Calculated properties

r2SCAN+D3(BJ) predicts that ScGaZnO₄ (No. 160) has a ⟨ε_∞⟩ of 4.041, a n_avg (long-wavelength limit, mean over directions) of 2.010 and a refractive index difference n_e − n_o of -0.030.

DFT (PBEsol) gives Ag₂SrSnCl₆ (No. 146) a ⟨ε_∞⟩ of 4.082, a n_avg (long-wavelength limit, mean over directions) of 2.020 and a refractive index difference n_e − n_o of -0.038.

DFT (PBEsol) predicts that Mg₂Zn₃CdSe₆ (No. 1) has a ⟨ε_∞⟩ of 6.301 and a n_avg (long-wavelength limit, mean over directions) of 2.510.

DFT (PBEsol) predicts that BaS₃ (No. 41) (+2.4% uniaxial strain along [010], other dimensions held) (remark: doubtful) has a ⟨ε_∞⟩ of 5.269 and a n_avg (long-wavelength limit, mean over directions) of 2.296.

DFT (r2SCAN) gives Rb₂AgRhH₆ (No. 164) a ⟨ε_∞⟩ of 3.411, a n_avg (long-wavelength limit, mean over directions) of 1.847 and a refractive index difference n_e − n_o of 0.386.

DFT (PBEsol) gives Mg2Zn2STe3 (Cm) (remark: doubtful) a ⟨ε_∞⟩ of 6.825 and a n_avg (long-wavelength limit, mean over directions) of 2.612.

DFT (PBEsol) predicts that Na2Bi2O2SSe (P4mm) (+1.5% uniaxial strain along [001], other dimensions held) has a ⟨ε_∞⟩ of 8.308 and a n_avg (long-wavelength limit, mean over directions) of 2.882.

HLE16 predicts that ZnZrF6 (R-3) has a ⟨ε_∞⟩ of 1.925, a n_avg (long-wavelength limit, mean over directions) of 1.388 and a refractive index difference n_e − n_o of 0.000.

DFT (r2SCAN) gives Ca₃Al₂As₄ (No. 15) a ⟨ε_∞⟩ of 8.442 and a n_avg (long-wavelength limit, mean over directions) of 2.905.

AM05 predicts that Ca2LaNbO6 (R3) has a ⟨ε_∞⟩ of 4.522, a n_avg (long-wavelength limit, mean over directions) of 2.127 and a refractive index difference n_e − n_o of -0.056.

AK13 predicts that MgPbSn2Te4 (P2/m) (remark: doubtful) has a ⟨ε_∞⟩ of 20.11 and a n_avg (long-wavelength limit, mean over directions) of 4.484.

PBEsol+D3(BJ) gives Zn3PCl2I (Pm) a ⟨ε_∞⟩ of 5.050 and a n_avg (long-wavelength limit, mean over directions) of 2.247.